First-principles data

| Compound | Symmetry | Case | Theory | Remark | Result |
|---|---|---|---|---|---|
| c-In2O3 | - | H_i-C_O associate, μ_tot(q = +3) = 0 μB, μ_tot(q = +2) = 1 μB, q = +3 in a metastable atomic configuration | HSE06 | it has rearranged away from the named sites; one charge is never the lowest (negative U); from an extrapolated curve; such values missed their lab check | relaxation energy (charge +2, from the geometry of charge +3) 1.34 eV; Huang Rhys factor (charge +2, from the geometry of charge +3) 43 |
| monoclinic Ga2O3 | - | Bi_Ga, 6-fold O-coordinated Ga site, mean distance 2.00 Å, total magnetic moment 1 μB for q = +1 and 0 μB for q = 0 | DD-r2SCAN | such values missed their lab check | relaxation energy (charge +1, from the geometry of charge 0) 1.01 eV; Huang Rhys factor (charge +1, from the geometry of charge 0) 20; effective phonon energy (charge +1, along the +1/0 configuration coordinate) 43 meV; relaxation energy (charge 0, from the geometry of charge +1) 1.09 eV; Huang Rhys factor (charge 0, from the geometry of charge +1) 22; effective phonon energy (charge 0, along the +1/0 configuration coordinate) 42 meV |
| Hf1 O4 Zr1 | No. 7 | N_i, μ_tot(q = +3) = 0 μB, μ_tot(q = +2) = 1 μB, q = +2 in a metastable atomic configuration | r2SCAN | such values missed their lab check | relaxation energy (charge +3, from the geometry of charge +2) 1.41 eV |
| zinc-blende GaAs | F-43m | Cl on As's site, net spin 0 μB at charge +2 and 1 μB at charge +1 | HISS | one charge is never the lowest (negative U); such values missed their lab check | relaxation energy (charge +2, from the geometry of charge +1) 0.57 eV; Huang Rhys factor (charge +2, from the geometry of charge +1) 37; effective phonon energy (charge +2, along the +2/+1 configuration coordinate) 15 meV; relaxation energy (charge +1, from the geometry of charge +2) 0.18 eV; Huang Rhys factor (charge +1, from the geometry of charge +2) 12; effective phonon energy (charge +1, along the +2/+1 configuration coordinate) 14 meV |
| cubic Y2O3 | - | Zr_Y, Y site surrounded by 6 O atoms averaging 2.28 Å away, m_tot(q = 0) = 1 μB, m_tot(q = -1) = 0 μB, q = 0 not in its ground-state configuration | DD-r2SCAN | such values missed their lab check | relaxation energy (charge 0, from the geometry of charge -1) 1.19 eV; Huang Rhys factor (charge 0, from the geometry of charge -1) 33; effective phonon energy (charge 0, along the 0/-1 configuration coordinate) 31 meV; relaxation energy (charge -1, from the geometry of charge 0) 1.04 eV; Huang Rhys factor (charge -1, from the geometry of charge 0) 32; effective phonon energy (charge -1, along the 0/-1 configuration coordinate) 27 meV |
| alpha-Al2O3 | No. 167 | Zn_Al, spin magnetic moments of 1 and 0 μB in charge states 0 and -1, respectively | DD-r2SCAN | such values missed their lab check | relaxation energy (charge 0, from the geometry of charge -1) 1.19 eV; Huang Rhys factor (charge 0, from the geometry of charge -1) 18; effective phonon energy (charge 0, along the 0/-1 configuration coordinate) 55 meV; relaxation energy (charge -1, from the geometry of charge 0) 1.59 eV; Huang Rhys factor (charge -1, from the geometry of charge 0) 23; effective phonon energy (charge -1, along the 0/-1 configuration coordinate) 61 meV |
| Si | - | F_i-Ge_Si associate, μ_tot(q = 0) = 1 μB, μ_tot(q = -1) = 0 μB, q = 0 in a metastable atomic configuration | HISS | one charge is never the lowest (negative U); the pair isn't bound at some charges; from an extrapolated curve; such values missed their lab check | relaxation energy (charge 0, from the geometry of charge -1) 0.28 eV; Huang Rhys factor (charge 0, from the geometry of charge -1) 10 |
| rhombohedral LaAlO3 | R-3c | Cr on Al's site, net spin 2 μB at charge +1 and 3 μB at charge 0 | HISS | such values missed their lab check | relaxation energy (charge +1, from the geometry of charge 0) 1.05 eV; Huang Rhys factor (charge +1, from the geometry of charge 0) 19; effective phonon energy (charge +1, along the +1/0 configuration coordinate) 50 meV; relaxation energy (charge 0, from the geometry of charge +1) 1.11 eV; Huang Rhys factor (charge 0, from the geometry of charge +1) 20; effective phonon energy (charge 0, along the +1/0 configuration coordinate) 50 meV |
| baddeleyite-type HfO2 | - | H_i-W_Hf associate, μ_tot(q = +1) = 2 μB, μ_tot(q = 0) = 1 μB, q = +1 in a metastable atomic configuration | r2SCAN | the spin is unsure; a lower electronic state was found; such values missed their lab check | relaxation energy (charge +1, from the geometry of charge 0) 2.49 eV |
| InGaZnO4 | P2/m | Ga on Zn's site next to interstitial O, with its cations ordered, net spin 0 μB at charge +1 and 1 μB at charge 0, in a metastable form at charge +1 | DD-r2SCAN | a lower electronic state was found; one charge is never the lowest (negative U); the pair isn't bound at some charges; from an extrapolated curve; such values missed their lab check | relaxation energy (charge 0, from the geometry of charge +1) 4.62 eV |
| hexagonal La2O3 | No. 164 | C_La, spin magnetic moments of 2 and 1 μB in charge states +3 and +2, respectively | DD-r2SCAN | the same atoms are lower as another defect; such values missed their lab check | relaxation energy (charge +3, from the geometry of charge +2) 1.10 eV; Huang Rhys factor (charge +3, from the geometry of charge +2) 40; effective phonon energy (charge +3, along the +3/+2 configuration coordinate) 23 meV; relaxation energy (charge +2, from the geometry of charge +3) 1.25 eV; Huang Rhys factor (charge +2, from the geometry of charge +3) 42; effective phonon energy (charge +2, along the +3/+2 configuration coordinate) 26 meV |
| β-Si3N4 | - | H_i-Al_Si associate, μ_tot(q = 0) = 0 μB, μ_tot(q = -1) = 1 μB, q = -1 in a metastable atomic configuration | HISS | one charge is never the lowest (negative U); from an extrapolated curve; such values missed their lab check | relaxation energy (charge -1, from the geometry of charge 0) 1.47 eV; Huang Rhys factor (charge -1, from the geometry of charge 0) 25 |
| Ga1 N1 | - | V_Ga-In_Ga associate, spin magnetic moments of 3 and 2 μB in charge states 0 and -1, respectively | DD-r2SCAN | the spin is unsure; such values missed their lab check | relaxation energy (charge 0, from the geometry of charge -1) 0.56 eV; Huang Rhys factor (charge 0, from the geometry of charge -1) 14; effective phonon energy (charge 0, along the 0/-1 configuration coordinate) 32 meV; relaxation energy (charge -1, from the geometry of charge 0) 0.61 eV; Huang Rhys factor (charge -1, from the geometry of charge 0) 15; effective phonon energy (charge -1, along the 0/-1 configuration coordinate) 34 meV |
| 4H-SiC | No. 186 | V_C-P_Si associate, C(k) and Si(k) sites, spin moment 0 μB in the +1 charge state and 1 μB in the 0 charge state, with the +1 state in a metastable geometry | DD-r2SCAN | such values missed their lab check | relaxation energy (charge +1, from the geometry of charge 0) 0.55 eV; Huang Rhys factor (charge +1, from the geometry of charge 0) 13; effective phonon energy (charge +1, along the +1/0 configuration coordinate) 37 meV; relaxation energy (charge 0, from the geometry of charge +1) 0.53 eV; Huang Rhys factor (charge 0, from the geometry of charge +1) 12; effective phonon energy (charge 0, along the +1/0 configuration coordinate) 39 meV |
| monoclinic ZrO2 | - | vanadium replacing Zr, spin magnetic moments of 2 and 3 μB in charge states -1 and -2, respectively | r2SCAN | such values missed their lab check | relaxation energy (charge -1, from the geometry of charge -2) 0.91 eV; Huang Rhys factor (charge -1, from the geometry of charge -2) 21; effective phonon energy (charge -1, along the -1/-2 configuration coordinate) 37 meV; effective phonon energy (charge -2, along the -1/-2 configuration coordinate) 33 meV |
| Ga1 P1 | - | Cl_P, spin magnetic moments of 1 and 0 μB in charge states +1 and 0, respectively | HSE06 | one charge is never the lowest (negative U); such values missed their lab check | relaxation energy (charge +1, from the geometry of charge 0) 1.38 eV; relaxation energy (charge 0, from the geometry of charge +1) 0.56 eV |
| rutile GeO2 | P42/mnm | Zn on Ge's site, net spin 1 μB at charge -1 and 0 μB at charge -2 | r2SCAN | such values missed their lab check | relaxation energy (charge -1, from the geometry of charge -2) 0.53 eV; Huang Rhys factor (charge -1, from the geometry of charge -2) 7.3; effective phonon energy (charge -1, along the -1/-2 configuration coordinate) 57 meV; relaxation energy (charge -2, from the geometry of charge -1) 0.65 eV; Huang Rhys factor (charge -2, from the geometry of charge -1) 8.9; effective phonon energy (charge -2, along the -1/-2 configuration coordinate) 62 meV |
| diamond (C) | - | H_i-V_C associate, spin magnetic moments of 0 and 1 μB in charge states +1 and 0, respectively | DD-r2SCAN | may be a broken-symmetry spin state; such values missed their lab check | relaxation energy (charge +1, from the geometry of charge 0) 0.13 eV; Huang Rhys factor (charge +1, from the geometry of charge 0) 1.3; effective phonon energy (charge +1, along the +1/0 configuration coordinate) 105 meV; relaxation energy (charge 0, from the geometry of charge +1) 0.15 eV; Huang Rhys factor (charge 0, from the geometry of charge +1) 1.4; effective phonon energy (charge 0, along the +1/0 configuration coordinate) 111 meV |
| sinoite (Si2N2O) | - | F_O, μ_tot(q = 0) = 1 μB, μ_tot(q = -1) = 0 μB, q = -1 in a metastable atomic configuration | HSE06 | one charge is never the lowest (negative U); such values missed their lab check | relaxation energy (charge 0, from the geometry of charge -1) 1.43 eV; Huang Rhys factor (charge 0, from the geometry of charge -1) 33; effective phonon energy (charge 0, along the 0/-1 configuration coordinate) 38 meV; relaxation energy (charge -1, from the geometry of charge 0) 1.45 eV; Huang Rhys factor (charge -1, from the geometry of charge 0) 32; effective phonon energy (charge -1, along the 0/-1 configuration coordinate) 39 meV |
| B1 N1 | No. 216 | N_i, spin magnetic moments of 2 and 1 μB in charge states +1 and 0, respectively | DD-r2SCAN | such values missed their lab check | relaxation energy (charge +1, from the geometry of charge 0) 0.69 eV; Huang Rhys factor (charge +1, from the geometry of charge 0) 6.3; effective phonon energy (charge +1, along the +1/0 configuration coordinate) 100 meV; relaxation energy (charge 0, from the geometry of charge +1) 0.64 eV; Huang Rhys factor (charge 0, from the geometry of charge +1) 5.6; effective phonon energy (charge 0, along the +1/0 configuration coordinate) 105 meV |
| In1 P1 | - | In_P, spin magnetic moments of 2 and 1 μB in charge states 0 and -1, respectively | r2SCAN | such values missed their lab check | relaxation energy (charge 0, from the geometry of charge -1) 0.21 eV; Huang Rhys factor (charge 0, from the geometry of charge -1) 16; effective phonon energy (charge 0, along the 0/-1 configuration coordinate) 12 meV; relaxation energy (charge -1, from the geometry of charge 0) 0.23 eV; Huang Rhys factor (charge -1, from the geometry of charge 0) 17; effective phonon energy (charge -1, along the 0/-1 configuration coordinate) 13 meV |
| Ge | - | V_Ge-V_Ge associate, spin magnetic moments of 2 and 1 μB in charge states -2 and -3, respectively | DD-r2SCAN | the spin is unsure; a lower electronic state was found; less sure for a partly filled level; such values missed their lab check | relaxation energy (charge -2, from the geometry of charge -3) 0.04 eV; Huang Rhys factor (charge -2, from the geometry of charge -3) 4.0; effective phonon energy (charge -2, along the -2/-3 configuration coordinate) 10 meV; relaxation energy (charge -3, from the geometry of charge -2) 0.04 eV; Huang Rhys factor (charge -3, from the geometry of charge -2) 5.1; effective phonon energy (charge -3, along the -2/-3 configuration coordinate) 9 meV |
| Al1 As1 | - | Al_As, spin magnetic moments of 0 and 1 μB in charge states +4 and +3, respectively | HISS | one charge is never the lowest (negative U); such values missed their lab check | relaxation energy (charge +4, from the geometry of charge +3) 0.60 eV; Huang Rhys factor (charge +4, from the geometry of charge +3) 30; effective phonon energy (charge +4, along the +4/+3 configuration coordinate) 19 meV; relaxation energy (charge +3, from the geometry of charge +4) 0.56 eV; Huang Rhys factor (charge +3, from the geometry of charge +4) 29; effective phonon energy (charge +3, along the +4/+3 configuration coordinate) 18 meV |
| Al1 N1 | - | Mo_Al, spin magnetic moments of 1 and 2 μB in charge states +2 and +1, respectively | HISS | such values missed their lab check | relaxation energy (charge +2, from the geometry of charge +1) 0.85 eV; Huang Rhys factor (charge +2, from the geometry of charge +1) 11; effective phonon energy (charge +2, along the +2/+1 configuration coordinate) 67 meV; relaxation energy (charge +1, from the geometry of charge +2) 0.86 eV; Huang Rhys factor (charge +1, from the geometry of charge +2) 12; effective phonon energy (charge +1, along the +2/+1 configuration coordinate) 64 meV |
| α-quartz SiO2 | No. 154 | Li_i-Zr_Si associate, spin magnetic moments of 1 and 0 μB in charge states 0 and -1, respectively | HISS | a lower electronic state was found; such values missed their lab check | relaxation energy (charge 0, from the geometry of charge -1) 3.96 eV; relaxation energy (charge -1, from the geometry of charge 0) 2.61 eV |
| O1 Zn1 | - | V_Zn-N_O associate, μ_tot(q = 0) = 1 μB, μ_tot(q = -1) = 2 μB, q = 0 in a metastable atomic configuration | DD-r2SCAN | one charge is never the lowest (negative U); may be a broken-symmetry spin state; such values missed their lab check | relaxation energy (charge 0, from the geometry of charge -1) 0.76 eV; Huang Rhys factor (charge 0, from the geometry of charge -1) 25; effective phonon energy (charge 0, along the 0/-1 configuration coordinate) 26 meV; relaxation energy (charge -1, from the geometry of charge 0) 0.98 eV; Huang Rhys factor (charge -1, from the geometry of charge 0) 27; effective phonon energy (charge -1, along the 0/-1 configuration coordinate) 32 meV |
| rutile SnO2 | P42/mnm | Co on Sn's site, net spin 2 μB at charge +1 and 1 μB at charge 0 | HISS | the spin is unsure; a lower electronic state was found; such values missed their lab check | relaxation energy (charge +1, from the geometry of charge 0) 1.19 eV; Huang Rhys factor (charge +1, from the geometry of charge 0) 36; effective phonon energy (charge +1, along the +1/0 configuration coordinate) 28 meV; relaxation energy (charge 0, from the geometry of charge +1) 1.24 eV; Huang Rhys factor (charge 0, from the geometry of charge +1) 35; effective phonon energy (charge 0, along the +1/0 configuration coordinate) 30 meV |
| zinc-blende SiGe | F-43m | vacancy of Si next to interstitial H, an ordered alloy, net spin 1 μB at charge 0 and 2 μB at charge -1 | HISS | the spin is unsure; such values missed their lab check | relaxation energy (charge 0, from the geometry of charge -1) 0.10 eV; Huang Rhys factor (charge 0, from the geometry of charge -1) 10; effective phonon energy (charge 0, along the 0/-1 configuration coordinate) 10 meV; relaxation energy (charge -1, from the geometry of charge 0) 0.18 eV; Huang Rhys factor (charge -1, from the geometry of charge 0) 17; effective phonon energy (charge -1, along the 0/-1 configuration coordinate) 11 meV |
| CuAu-I ordered InGaAs2 | No. 115 | Ag_Ga, spin magnetic moments of 0 and 1 μB in charge states 0 and -1, respectively | r2SCAN | the spin is unsure; such values missed their lab check | relaxation energy (charge 0, from the geometry of charge -1) 0.04 eV; Huang Rhys factor (charge 0, from the geometry of charge -1) 2.3; effective phonon energy (charge 0, along the 0/-1 configuration coordinate) 11 meV; relaxation energy (charge -1, from the geometry of charge 0) 0.04 eV; Huang Rhys factor (charge -1, from the geometry of charge 0) 2.5; effective phonon energy (charge -1, along the 0/-1 configuration coordinate) 12 meV |
| cubic BAs | F-43m | As on B's site, net spin 1 μB at charge +1 and 0 μB at charge 0 | HSE06 | such values missed their lab check | relaxation energy (charge +1, from the geometry of charge 0) 0.06 eV; Huang Rhys factor (charge +1, from the geometry of charge 0) 1.8; effective phonon energy (charge +1, along the +1/0 configuration coordinate) 32 meV; relaxation energy (charge 0, from the geometry of charge +1) 0.06 eV; Huang Rhys factor (charge 0, from the geometry of charge +1) 1.8; effective phonon energy (charge 0, along the +1/0 configuration coordinate) 31 meV |